Calculated properties

At the HSE06-D3(BJ) on r2SCAN+rVV10 geometries level, MoSSe bilayer, AbA AbA stacked, layers S-Mo-Se (lower) and Se-Mo-S (upper) counted from the bottom (ε_biaxial = +4%, registry given bottom first, anions in caps) (remark: not checked against measurements; sensitive to the layer spacing, which this method didn't relax) shows an energy relative to AbA BcB stacking of 136.56 meV per unit cell. According to r2SCAN+rVV10, WSSe bilayer, AbA AbA stacked, layers S-W-Se (lower) and Se-W-S (upper) counted from the bottom (ε_biaxial = -4%, registry given bottom first, anions in caps) (remark: not checked against measurements) has an energy relative to AbA BcB stacking of 54.55 meV per unit cell and an interlayer spacing between the facing atomic planes of 3.869 Å.